DFT-PBEsol gives rutile-type tungsten(IV) oxide(100) surface (12.5 Å thick layer) a mean density of states in a window of roughly ±0.2 eV centred on E_F of 0.289 states/eV per atom. WC predicts that Cl2 Cs1 I1 Sn1 in P4/mmm (remark: doubtful: it includes the strain energy of another functional's geometry) has an E_form of -1.3 eV/atom. DFT-PBEsol predicts that Cu1 Nb1 in P63/mmc has a calculated band gap E_g of 0.0 eV. DFT-r2SCAN gives V(B)^× in AlB2-type zirconium boride (24-atom host supercell) an average displacement of first-nearest-neighbor atoms away from the defect site of 0.072 Å and a largest displacement of a host atom of 0.072 Å.